Calculated properties

DD-r2SCAN predicts that Ag on Si's site in α-quartz SiO2 (space group P3221) (net spin 2 μB at charge +1 and 1 μB at charge 0) (remark: the same atoms are lower as another defect; a real capture probably passes through an excited state; the carrier changes its orbital on the way; from an extrapolated curve; such barriers missed their lab check, and real ones can be far lower) has a classical hole capture barrier at charge 0 from the configuration coordinate diagram of 1.21 eV.